Simulation summary

Crystal  Space group  System  Method  Result  measured
BeAl2SiP4  I-4  -  AFQMC on cohesion (with the RPA's size correction)  E_coh (AFQMC) 4.28 eV atom⁻¹; relative correlation contribution to the cohesive energy 39 %  -
Mn7Se8  C2/m  -  PBEsol  formation energy per atom -0.36 eV atom⁻¹  -
lanthanum niobium oxide (La2Nb2O7)  Fd-3m, #227  -  r2SCAN  modulus of rigidity (G) 75 GPa; E-modulus 197 GPa  -
RbLu(NO3)4  P-421c  (100) surface  r2SCAN  surface energy σ 0.11 J m-2  -
CrCoIrPdPtZn3  P4mm  -  r2SCAN  magnetization M 0.41 μ_B/atom  -
NiFeHTeO6  P2_1, #4  -  r2SCAN+U  modulus of rigidity (G) 86 GPa; E-modulus 215 GPa  -
copper iron rhodium oxide (Cu5FeRh6O13)  P-6m2, #187  -  r2SCAN+U  energy lowering from the trial's own spin structure to the most stable one found, whether collinear or non-collinear 22.5 meV per magnetic atom; energy gain of noncollinear order at fixed geometry 27.5 meV per magnetic atom; angle between the closest noncollinear magnetic moments 120 deg; E(lowest collinear) − E(noncollinear) 22.5 meV per magnetic atom; energy lowering from the most stable planar or collinear to a non-coplanar spin structure 0.0 meV per magnetic atom; magnetisation with non-collinear order allowed 0.00 T  -
CaYNiF7  P21  -  r2SCAN+U  atomic volume 12.5 A^3/atom  -
zinc tin selenide (ZnSnSe2)  P2_1/m, #11  -  r2SCAN+rVV10  formation energy per atom -0.63 eV atom⁻¹  -
SrPtAs2O5  C2/c, #15  -  r2SCAN+rVV10  crystal density 6.14 g/cm^3; decomposition energy (negative if stable) 29 meV atom⁻¹; cohesive energy 4.94 eV atom⁻¹  -
lanthanum cobalt aluminum oxide (LaCo2AlO5)  C2/c, #15  -  r2SCAN+U  formation energy per atom -2.52 eV atom⁻¹  -
Sr4Ca2Pb2NF  I4/mmm, #139  -  r2SCAN  formation energy per atom -1.33 eV atom⁻¹  -
chromium gold carbide (Cr2AuC)  P6_3/mmc, #194  -  r2SCAN  maximum local moment m_max 2.10 μB; volume magnetization μ0M 0.00 T; magnitude of the spin polarisation of the Fermi-level density of states 0.00 %; lowest energy among non-FM spin configurations, referenced to FM -211.3 meV per magnetic atom  -
intermetallic Cu16Be3Al2  Fm-3m, #225  -  r2SCAN  magnetization M 0.00 μ_B/atom  -
FePtSi  Pnma  (210) surface  r2SCAN  workfunction 4.90 eV  -
Mn7Os2Ir2Ga  I-4m2  -  SCAN  formation energy per atom -0.27 eV atom⁻¹  -
Nb2Te3  C2/m  -  r2SCAN+rVV10  formation energy per atom -0.54 eV atom⁻¹  -
palladium boride (Pd7B3)  P6_3mc, #186  -  r2SCAN  atomic volume 12.3 A^3/atom  -
Mn2CrS3  C2/c  -  r2SCAN  maximum local moment m_max 4.19 μB; volume magnetization μ0M 0.00 T; lowest energy among non-FM spin configurations, referenced to FM -158 meV per magnetic atom  -
lithium palladium telluride (Li23PdTe12)  Pmm2, #25  -  r2SCAN  formation energy per atom -1.13 eV atom⁻¹  -
intermetallic Nb2Fe3Sn  P6_3/mmc, #194  -  r2SCAN  atomic volume 15.2 A^3/atom  -
lanthanum fluoride  Pnma, #62  -  r2SCAN  modulus of rigidity (G) 43 GPa; E-modulus 112 GPa  LaF3 (P-3c1): shear modulus = 46 GPa, Young's modulus = 120 GPa
intermetallic YAuZn4  P-6m2, #187  -  the RPA on the bulk modulus (on r2SCAN's orbitals)  B0 (RPA) 93 GPa  -
Co3AsP  Pmm2, #25  -  r2SCAN+rVV10  atomic volume 12.0 A^3/atom  -
manganese aluminum tin germanide (Mn4AlSnGe)  P4/nmm, #129  -  r2SCAN  formation energy per atom -0.12 eV atom⁻¹  -
lanthanum cobalt indium oxide (LaCoInO5)  P-1, #2  -  r2SCAN+U  crystal density 6.81 g/cm^3; decomposition energy (negative if stable) 118 meV atom⁻¹  -
iron tin arsenide (FeSnAs)  Pmn2_1, #31  -  r2SCAN+rVV10  magnetization M 0.00 μ_B/atom  -
nickel aluminum germanide (NiAlGe2)  R-3m, #166  -  r2SCAN  atomic volume 17.8 A^3/atom  -
lanthanum scandium oxide (LaSc3O6)  Pc, #7  -  r2SCAN  computed direct band gap 4.22 eV  -
barium manganese aluminum nitride (Ba2MnAlN3)  P-1, #2  -  r2SCAN  atomic volume 17.9 A^3/atom  -
Ag2HfO3  P31m  -  r2SCAN  magnetization M 0.00 μ_B/atom  -
CrNCl  Pmmn  -  r2SCAN+rVV10  formation energy per atom -0.88 eV atom⁻¹  -